{"formula": "Se(101̄0) grown on In₂Ge₂O₇(010)", "xc": "r2SCAN+rVV10", "work per unit area to separate the interface into two free surfaces [J/m^2]": 0.58, "shortest nearest-neighbour distance across the interface [Å]": 2.54, "interface dipole [eV]": -0.96}
{"formula": "2D heterostructure MoSi₂N₄/ZrSeS", "xc": "r2SCAN+rVV10 with HSE06 band edges", "remark": "this method failed a lab check: barrier for holes", "VBM of ZrSeS relative to MoSi₂N₄ [eV]": -0.308}
{"formula": "CuNbO₃(021) grown on SiC₂N₄(111)", "xc": "r2SCAN+rVV10", "shortest nearest-neighbour distance across the interface [Å]": 1.63}
{"formula": "I41/a SrZnF4(101) on R-3c Al2O3(01-12)", "xc": "r2SCAN+rVV10 with HSE06 band edges", "VBM of SrZnF₄ relative to Al₂O₃ [eV]": -2.22, "CBM of SrZnF₄ relative to Al₂O₃ [eV]": -2.76}
{"formula": "Hf(0001) grown on hexagonal MoTe₂(0001)", "xc": "r2SCAN+rVV10", "shortest nearest-neighbour distance across the interface [Å]": 2.92, "interface dipole [eV]": 0.31}
{"formula": "Si₃Ge(112) [diamond structure (110)] deposited on GdAlO₃(001)", "xc": "r2SCAN+rVV10 with HSE06 band edges", "remark": "4f levels left out", "VBM of Si₃Ge relative to GdAlO₃ [eV]": 4.71, "CBM of Si₃Ge relative to GdAlO₃ [eV]": -1.30}
{"formula": "Ag(110)/RuAl₂(001) interface", "xc": "r2SCAN+rVV10 with HSE06 band edges", "remark": "this method failed a lab check: a barrier's change between two metals on one substrate", "electron Schottky barrier [eV]": 0.83, "hole Schottky barrier [eV]": -0.24}
{"formula": "Mo(110) contact to ML SnSe", "xc": "r2SCAN+rVV10 with HSE06 band edges", "remark": "the sheet didn't stay whole; this method failed a lab check: a barrier's change between two contacts, against spectra", "electron Schottky barrier [eV]": 0.498, "hole Schottky barrier [eV]": 1.047}
{"formula": "Ga₀.₁₂₅In₀.₈₇₅As/InP heterojunction, pseudomorphic on InP(110)", "xc": "HSE06 + spin-orbit coupling", "CBM of InP relative to Ga0.125In0.875As [eV]": 0.389, "VBM of Ga0.125In0.875As relative to InP [eV]": 0.585, "calculated bandgap of Ga0.125In0.875As [eV]": 0.410, "calculated bandgap of InP [eV]": 1.384}
{"formula": "Zn(0001)/ScN(001)", "xc": "r2SCAN+rVV10", "interface distance d_int [Å]": 2.55}
{"formula": "VIr₃ contact on GaN(0001)", "xc": "r2SCAN with HSE06 band edges", "remark": "this method failed its lab check", "electron Schottky barrier [eV]": 1.44, "hole Schottky barrier [eV]": 1.71}
{"formula": "Co(0001)/AlN(112̄0)", "xc": "r2SCAN+rVV10", "interface distance d_int [Å]": 1.98}
{"formula": "NbGa₃(001) grown on AlAs(100)", "xc": "r2SCAN+rVV10", "remark": "this method failed a lab check: work of separation", "work per unit area to separate the interface into two free surfaces [J/m^2]": 1.85}
{"formula": "Zr on amorphous HfO2", "xc": "DFT (r2SCAN)", "remark": "a learned potential made the glass", "work function of the separated electrode [eV]": 3.402, "work of adhesion Wad for rigid separation [J/m^2]": 3.757}
{"formula": "TiN(001) on BeO(10−10) (wurtzite structure)", "xc": "r2SCAN+rVV10 with HSE06 band edges", "electron Schottky barrier [eV]": 4.25}
{"formula": "a-Si₀.₈P₀.₂O₂.₁/GaN interface", "xc": "r2SCAN with hybrid band edges", "remark": "a learned potential made the glass", "VBM of GaN relative to Si₀.₈P₀.₂O₂.₁ [eV]": 2.221}
{"formula": "Cu alloyed with Ir (T = 750 K)", "xc": "DFT (r2SCAN)", "ΔG_seg at grain boundaries [eV]": -0.123, "segregation energy at the most favorable site [eV]": -0.261, "misfit volume ΔV [Å3]": 3.794}
{"formula": "β-AlIn0.5Ga0.5O3/β-Al0.25Ga1.75O3 on β-Ga2O3(−201)", "xc": "a dielectric-dependent hybrid + spin-orbit coupling", "remark": "this method failed a lab check: barrier for holes", "VBM of β-AlIn₀.₅Ga₀.₅O₃ relative to β-Al₀.₂₅Ga₁.₇₅O₃ [eV]": 0.251}
{"formula": "P63/mmc Os(0001) on Fm-3m ScSe(100)", "xc": "r2SCAN+rVV10", "work per unit area to separate the interface into two free surfaces [J/m^2]": 2.43, "shortest nearest-neighbour distance across the interface [Å]": 2.55, "contact potential Vc [eV]": 2.47}
{"formula": "Er₃Si₅ contact on Si(111), with As segregation", "xc": "r2SCAN with HSE06 band edges", "remark": "this method failed its lab check; 4f levels left out", "electron Schottky barrier [eV]": 0.15, "hole Schottky barrier [eV]": 0.97}
{"formula": "a-Sn₀.₉Ti₀.₁O₂/Si interface", "xc": "DFT (r2SCAN)", "remark": "a learned potential made the glass; this method failed its lab check", "insulator density [g cm⁻³]": 5.752, "insulator ε∞": 4.032}
{"formula": "R-3m PtCoO2(0001) on P63/mmc SrAgP(0001)", "xc": "r2SCAN+rVV10", "shortest nearest-neighbour distance across the interface [Å]": 2.23, "interface dipole [eV]": 0.18}
{"formula": "Zr₅Si₃(101̄0) grown on BaMoO₃(110)", "xc": "r2SCAN+rVV10", "work per unit area to separate the interface into two free surfaces [J/m^2]": 2.90, "shortest nearest-neighbour distance across the interface [Å]": 2.12, "contact potential Vc [eV]": 0.99}
{"formula": "Lu₂O₃(110) grown on GaSb(110)", "xc": "r2SCAN+rVV10", "work per unit area to separate the interface into two free surfaces [J/m^2]": 0.58, "shortest nearest-neighbour distance across the interface [Å]": 1.88, "interface dipole [eV]": -1.08}